wurtzite CdSe (space group P63mc), -1.5% uniaxial strain along [11-20]
functional: MACE-MPA-0+D3(BJ) (machine-learned potential)
frequency of the lowest Γ-point optical mode (negative values denote imaginary frequencies): 28.78 cm⁻¹

rhombohedral CaZn3O4 (space group R3m, #160)
functional: MACE-MPA-0 (machine-learned potential)
frequency of the lowest Γ-point optical mode (negative values denote imaginary frequencies): 37.25 cm⁻¹

tetragonal Mn5Co4Ni (space group P4/mmm, #123)
functional: MACE-MPA-0 (machine-learned potential)
frequency of the lowest Γ-point optical mode (negative values denote imaginary frequencies): 91.58 cm⁻¹

trigonal Al3P2As (space group P3m1, #156), +1.5% uniaxial strain along [0001]
functional: DFT (LDA)
frequency of the lowest Γ-point optical mode (negative values denote imaginary frequencies): 79.55 cm⁻¹

tetragonal ordered AuCl0.5Br0.5 (space group P4/mmm, #123)
functional: DFT (PBE)
frequency of the lowest Γ-point optical mode (negative values denote imaginary frequencies): -121.8 cm⁻¹

Li2Sb2O3Te3 (space group R3)
functional: MACE-MPA-0 (machine-learned potential)
frequency of the lowest Γ-point optical mode (negative values denote imaginary frequencies): -48.86 cm⁻¹

β-TaNO (space group P2_1/c, #14)
functional: DFT (r2SCAN)
frequency of the lowest Γ-point optical mode (negative values denote imaginary frequencies): 129.7 cm⁻¹

rhombohedral ScB4N5 (space group R3m, #160)
functional: SevenNet-0 (machine-learned potential)
frequency of the lowest Γ-point optical mode (negative values denote imaginary frequencies): -101.9 cm⁻¹